DFT results

* BeZn$_{3}$S$_{4}$ (R3m), T/K = 600: DFT-r2SCAN median free path of the heat carriers 63 nm, median group velocity of heat-carrying phonons 2.9 km s⁻¹, thermal-conductivity-weighted median phonon lifetime 21 ps
* Sr$_{2}$BaAs$_{2}$ (P$\bar{3}$m1), T/K = 300: r2SCAN+rVV10 median free path of the heat carriers 22 nm, median group velocity of heat-carrying phonons 2.2 km s⁻¹, thermal-conductivity-weighted median phonon lifetime 9.3 ps
* Ca3Cu2O5 (Immm), at 300 K: DFT-r2SCAN median free path of the heat carriers 12 nm, median group velocity of heat-carrying phonons 3.8 km s⁻¹, thermal-conductivity-weighted median phonon lifetime 3.6 ps
* WCu$_{3}$O$_{6}$ (Pa$\bar{3}$), T/K = 300: DFT-r2SCAN median free path of the heat carriers 48 nm, median group velocity of heat-carrying phonons 2.8 km s⁻¹, thermal-conductivity-weighted median phonon lifetime 17 ps